Crystal, System, Method, Remark, log10 of the uptake rate on hydroxylated SiGe over that on HfO2 at 250 °C, log10 of the uptake rate on hydroxylated SiGe over that on HfO2 at 400 °C, log10 of the uptake rate on hydroxylated SiGe over that on HfO2 at 550 °C
"Si0.5Ge0.5(100), with OH on each dimer's Si and H on its Ge, on alternate sides of the row versus amorphous HfO2 with 6.7 OH per nm²", "initial uptake of MoO2Cl2 with no inhibitor, precursor at 10 Pa", transition-state theory on optB88-vdW//r²SCAN+rVV10 (no better than guessing on published processes), "r2SCAN+rVV10 missed its lab check on sticking probabilities; first steps on ideal surfaces, not a film's selectivity; one patch of a glass that a learned potential made; this approach missed its lab check on selectivity; uptake on hydroxylated SiGe may be too low", -1.8, -2.5, -2.8